Simulation summary

| Compound | Symmetry | System | Functional | E_ads of CO (this calculation's functional) [eV] | Adsorbate bond length d(CO) [Å] |
|---|---|---|---|---|---|
| HgF2 | Fm-3m | (111)-oriented surface | DFT (r2SCAN) | -0.29 | 1.121 |
| fluorite CaF2 | - | (111)-oriented surface | DFT (r2SCAN) | -0.17 | 1.125 |